First-principles data

crystal	system	functional	remark	core-level C 1s binding energy (from the vacuum level of the adsorbate-free surface, calibrated to one measured line) [eV]
(101)-oriented α-cristobalite SiO$_{2}$ with a single-silanol surface concentration of 4.9 × 10¹⁴ cm⁻²	C atom (in C10H23MoN3; bonded to N and 3 C; one of 2 alike) of the adsorbed product of the step O-Mo(NtBu)2(NMe2)* + O → O-Mo(NtBu)2(NMeCH2)* + OH (earlier: Mo(NtBu)2(NMe2)2 binds at O-H and loses NMe2 as HNMe2), at a coverage of 0.61/nm²	PBEsol ΔSCF on r²SCAN+rVV10 geometries	its lab check passed, but had no case like this; the product may have lower forms	291.28